{"formula": "non-crystalline InGaZnO4", "case": "In atom (bonded to 6 O; 3.77 Å from the defect) at an O vacancy (charge 0; the missing O was bonded to 1 In, 1 Ga and 2 Zn; nearest metals In at 1.7 Å, Ga at 1.7 Å, Zn at 2.4 Å, Zn at 2.8 Å and In at 3.6 Å)", "xc": "LAK on r2SCAN geometries", "remark": "such values missed their lab check, which had only other elements; a learned potential made the glass", "¹¹⁵In quadrupolar coupling constant C_Q [MHz]": -173}
{"formula": "amorphous In-Ga-Zn oxide (In:Ga:Zn = 1:3:2)", "case": "In atom (bonded to 5 O; 3.64 Å from the defect) at interstitial H (charge +1; as a hydroxyl; nearest metals Zn at 2.4 Å, Zn at 2.5 Å, In at 2.6 Å, Zn at 2.7 Å and Zn at 3.0 Å)", "xc": "LAK on r2SCAN geometries", "remark": "such values missed their lab check, which had only other elements; a learned potential made the glass", "¹¹⁵In quadrupolar coupling constant C_Q [MHz]": -250}
{"formula": "amorphous In-Ga-Zn-O (In:Ga:Zn = 4:1:1)", "case": "In atom (bonded to 5 O; to 6 O without the defect; 2.39 Å from the defect) at an O vacancy (charge 0; the missing O was bonded to 3 In and 1 Zn; nearest metals In at 1.9 Å, In at 2.0 Å, In at 2.4 Å, Zn at 2.7 Å and Ga at 3.6 Å)", "xc": "HSE06 on r2SCAN geometries", "remark": "such values missed their lab check, which had only other elements; a learned potential made the glass; it may ionize in a larger cell", "¹¹⁵In quadrupolar coupling constant C_Q [MHz]": -380}
{"formula": "amorphous In-Ga-O with In:Ga = 3:1", "case": "In atom (bonded to 6 O; 2.52 Å from the defect) at interstitial H (charge +1; as a hydroxyl; nearest metals Ga at 2.4 Å, In at 2.5 Å, Ga at 2.5 Å, In at 2.5 Å and In at 2.6 Å)", "xc": "r2SCAN", "remark": "such values missed their lab check, which had only other elements; a learned potential made the glass; the structure isn't a minimum in HSE06", "¹¹⁵In quadrupolar coupling constant C_Q [MHz]": -197, "quadrupolar asymmetry": 0.88}
{"formula": "amorphous In-Ga oxide (In:Ga = 1:2)", "case": "In atom (bonded to 5 O at 2.09 to 2.21 Å), defect-free, quenched sample 2", "xc": "r2SCAN", "remark": "such values missed their lab check, which had only other elements; a learned potential made the glass", "¹¹⁵In quadrupolar coupling constant C_Q [MHz]": 125, "quadrupolar asymmetry": 0.59}
{"formula": "amorphous In-Ga-Zn oxide (In:Ga:Zn = 2:1:1)", "case": "In atom (bonded to 6 O; 3.14 Å from the defect) at interstitial H (charge -1; as H on metal; nearest metals Zn at 1.7 Å, Zn at 1.8 Å, In at 2.1 Å, In at 3.1 Å and In at 3.3 Å)", "xc": "LAK on r2SCAN geometries", "remark": "such values missed their lab check, which had only other elements; a learned potential made the glass; usually not the lowest form at this charge; the sign means little, as η is near 1", "¹¹⁵In quadrupolar coupling constant C_Q [MHz]": 140}
{"formula": "amorphous In-Zn-O with In:Zn = 1:1", "case": "In atom (bonded to 6 O at 2.10 to 2.31 Å), quenched sample no. 4, free of defects", "xc": "r2SCAN", "remark": "such values missed their lab check, which had only other elements; a learned potential made the glass", "¹¹⁵In quadrupolar coupling constant C_Q [MHz]": 257, "quadrupolar asymmetry": 0.48}
{"formula": "amorphous In-Ga-Zn oxide (In:Ga:Zn = 10:1:1)", "case": "In atom (bonded to 6 O; 3.84 Å from the defect) at an O vacancy (charge +2; the missing O was bonded to 3 In and 1 Zn; nearest metals Zn at 2.3 Å, In at 2.3 Å, In at 2.4 Å, In at 2.7 Å and Zn at 3.1 Å)", "xc": "r2SCAN", "remark": "such values missed their lab check, which had only other elements; a learned potential made the glass", "¹¹⁵In quadrupolar coupling constant C_Q [MHz]": -247, "quadrupolar asymmetry": 0.65}
{"formula": "amorphous In-Ga-Zn-O (In:Ga:Zn = 4:2:3)", "case": "In atom (bonded to 5 O; to 6 O without the defect; 2.52 Å from the defect) at an O vacancy (charge +2; the missing O was bonded to 1 In, 1 Ga and 1 Zn; nearest metals Zn at 2.0 Å, Ga at 2.5 Å, In at 2.5 Å, Zn at 3.2 Å and Ga at 3.6 Å)", "xc": "r2SCAN", "remark": "such values missed their lab check, which had only other elements; a learned potential made the glass", "¹¹⁵In quadrupolar coupling constant C_Q [MHz]": 200, "quadrupolar asymmetry": 0.57}
{"formula": "amorphous In-Ga-Zn-O (In:Ga:Zn = 1:2:1)", "case": "In atom (bonded to 6 O at 2.10 to 2.22 Å), quenched sample no. 3, free of defects", "xc": "LAK on r2SCAN geometries", "remark": "such values missed their lab check, which had only other elements; a learned potential made the glass", "¹¹⁵In quadrupolar coupling constant C_Q [MHz]": -153}
{"formula": "amorphous In-Ga-Zn oxide (In:Ga:Zn = 1:1:2)", "case": "In atom (bonded to 5 O; to 6 O without the defect; 3.95 Å from the defect) at an O vacancy (charge +2; the missing O was bonded to 1 In, 1 Ga and 2 Zn; nearest metals Zn at 2.4 Å, In at 2.4 Å, Zn at 2.6 Å, Ga at 2.8 Å and Ga at 3.6 Å)", "xc": "r2SCAN", "remark": "such values missed their lab check, which had only other elements; a learned potential made the glass; includes a lasting rearrangement of the glass", "¹¹⁵In quadrupolar coupling constant C_Q [MHz]": -192, "quadrupolar asymmetry": 0.64}
{"formula": "amorphous In-Ga-Zn-O (In:Ga:Zn = 3:1:1)", "case": "In atom (bonded to 5 O; 3.60 Å from the defect) at interstitial H (charge -1; as H on metal; nearest metals Zn at 1.6 Å, Zn at 1.7 Å, In at 2.6 Å, In at 2.7 Å and In at 3.5 Å)", "xc": "r2SCAN", "remark": "such values missed their lab check, which had only other elements; a learned potential made the glass; usually not the lowest form at this charge; includes a lasting rearrangement of the glass", "¹¹⁵In quadrupolar coupling constant C_Q [MHz]": -276, "quadrupolar asymmetry": 0.76}
{"formula": "amorphous In-Ga-Zn oxide (In:Ga:Zn = 5:1:6)", "case": "In atom (bonded to 5 O at 2.04 to 2.28 Å), defect-free, quenched sample 3", "xc": "r2SCAN with semicore states", "remark": "such values missed their lab check, which had only other elements; a learned potential made the glass", "¹¹⁵In quadrupolar coupling constant C_Q [MHz]": -266}
{"formula": "amorphous In-Zn-O with In:Zn = 1:5", "case": "In atom (bonded to 4 O and 1 H; to 5 O without the defect; 2.11 Å from the defect) at an O vacancy holding two H (charge +2; as one H on metal and a hydroxyl; the missing O was bonded to 1 In and 3 Zn; nearest metals Zn at 1.9 Å, Zn at 2.2 Å, In at 2.3 Å, Zn at 2.8 Å and Zn at 3.1 Å)", "xc": "HSE06 on r2SCAN geometries", "remark": "such values missed their lab check, which had only other elements; a learned potential made the glass", "¹¹⁵In quadrupolar coupling constant C_Q [MHz]": 213}
{"formula": "amorphous In-Ga-Zn-O (In:Ga:Zn = 5:1:3)", "case": "In atom (bonded to 5 O at 2.04 to 2.38 Å), quenched sample no. 2, free of defects", "xc": "HSE06 on r2SCAN geometries", "remark": "such values missed their lab check, which had only other elements; a learned potential made the glass", "¹¹⁵In quadrupolar coupling constant C_Q [MHz]": -405}